Within DFT-r2SCAN, Pb2GeSi5 (Cm) (-2% uniaxial strain along [010]) is found to have a density of states within about 0.2 eV of the Fermi energy of 0.068 states/eV per atom, an elastic strain energy of 3.602 meV atom⁻¹ and an axial stress under uniaxial loading (tensile positive) of -2.292 GPa.
SiGe (P3m1) was studied in GFN1-xTB (tight binding), where its bulk modulus K equals 77 GPa.
orthorhombic MoNb5N6 (No. 65) was studied in DFT-PBE, where its mean atomic volume equals 11 Å³ per atom.
Within DFT-PBE, alpha-cristobalite germania is found to have a ΔEf of -1.6 eV atom⁻¹. When GeO2 (phase not stated) is measured, the formation enthalpy is -538 kJ/mol, or -1.86 eV/atom (298 K).
Within DFT-r2SCAN, monoclinic ZrGeSi2O8 (No. 12) (+2.4% biaxial (001) strain at constant perpendicular cell length) is found to have an average nearest-neighbor distance of 1.854 Å, a min. Ge–1NN distance of 1.909 Å and a maximum first-shell Ge–neighbour separation r_max of 1.964 Å.
LuScN2 (C2/m) was studied in PET-OMAD-S (machine-learned potential), where its ΔEf equals -1.8 eV atom⁻¹.
Within DFT-PBE, Ta4Nb4As3P5 (Pm) (+1.6% uniaxial strain along [100]) is found to have a mean atomic volume of 17 Å³ per atom.
tetragonal YSc2InN4 (No. 119) (+2% biaxial (001) strain at constant perpendicular cell length) was studied in MACE-MPA-0+D3(BJ) (machine-learned potential), where its elastic strain energy equals 13.51 meV atom⁻¹ and its average in-plane normal stress (+ tensile, − compressive) equals 8.312 GPa.
B4PAsSb2 (Pm) was studied in HSE06+D3(BJ), where its calculated electronic band gap equals 1.1 eV.
tetragonal Co9PtNi2 (No. 123) (biaxially strained by +1.5% in the (001) plane) was studied in EAM (force field), where its elastic strain energy equals 2.087 meV atom⁻¹ and its average in-plane normal stress (+ tensile, − compressive) equals 1.845 GPa.
orthorhombic Ce2HfO6 (No. 71) was studied in DFT-PBEsol, where its hole conductivity effective mass (directional harmonic mean) equals 1.490 mₑ.
hexagonal AsNbSe2Te2 (No. 187) was studied in PBE+D3(BJ), where its density of states within about 0.2 eV of the Fermi energy equals 0.707 states/eV per atom.
Within r2SCAN+rVV10, zinc-blende HfC (F-43m) is found to have a mean atomic volume of 16 Å³ per atom.
Within DFT-PBE, trigonal Zn2SeTe (No. 156) (applied [11-20]–[1-100] shear of +4.5%) is found to have an elastic strain energy of 3.874 meV atom⁻¹ and a shear stress of 1.043 GPa.
trigonal TiMoSeS (No. 156) (+1.5% uniaxial strain parallel to [11-20]) was studied in DFT-PBEsol, where its avg. transverse strain εT equals -0.419 %.
rhombohedral CuLaC2O6 (No. 148) was studied in GW (G₀W₀@PBE), where its calculated electronic band gap equals 2.9 eV.
tetragonal La2FeAlO6 (No. 87) (biaxially strained by +3% in the (110) plane) was studied in LAK, where its magnetic moment equals 0.5 μ_B/atom.
Within DFT-PBE, rhombohedral LaCeH6 (No. 166) (biaxially strained by +3% in the (11-20) plane) (remark: doubtful) is found to have a density of states within about 0.2 eV of the Fermi energy of 0.890 states/eV per atom.
Within SCAN, monoclinic hexaiododisilane (No. 12) is found to have a calculated direct gap Eg,dir of 3.096 eV.
fluorite-type cobalt disilicide (No. 225) (+1.6% biaxial (110) strain at constant perpendicular cell length) was studied in DFT (LDA), where its density of states within about 0.2 eV of the Fermi energy equals 0.347 states/eV per atom, its Fermi velocity averaged over the Fermi surface equals 7.404 10⁵ m/s, its elastic strain energy equals 8.669 meV atom⁻¹ and its average in-plane normal stress (+ tensile, − compressive) equals 6.814 GPa.
rhombohedral GeSnPSb (No. 160) was studied in PBE+D3(BJ), where its mean atomic volume equals 30 Å³ per atom.
orthorhombic germanium difluoride (No. 62) was studied in PBE+D3(BJ) (remark: doubtful), where its hole conductivity effective mass (directional harmonic mean) equals 7.332 mₑ.
monoclinic PbCd2S3 (No. 9) (Cc ordering) was studied in DFT-PBEsol, where its ΔEf equals -0.5 eV atom⁻¹.
monoclinic Ga3AlO6 (No. 8) was studied in DFT-PBEsol, where its hole conductivity effective mass (directional harmonic mean) equals 2.961 mₑ.